Calculated properties

Ru_Ni in cubic nickel monoaluminide (NiAl) (Pm-3m) (chemical potentials bounded by the elemental phases or spontaneous vacancy formation, competing compounds not considered) was studied in r2SCAN (remark: not checked against measurements), where its solution energy (Ni-rich, Ru from bulk Ru) equals -0.09 eV and its solution energy (Al-rich, Ru from bulk Ru) equals -1.14 eV.
the isolated neutral Ga–Ru diatomic system (lowest electronic state found, relative to the separated-atom limit) was studied in scalar-relativistic LDA (remark: not checked against measurements), where its interaction energy (0.7 Å apart) equals 606.8 eV, its interaction energy (0.8 Å apart) equals 360.9 eV, its interaction energy (0.9 Å apart) equals 223.0 eV, its interaction energy (1 Å apart) equals 139.4 eV, its interaction energy (1.1 Å apart) equals 87.17 eV and its interaction energy (1.2 Å apart) equals 54.23 eV.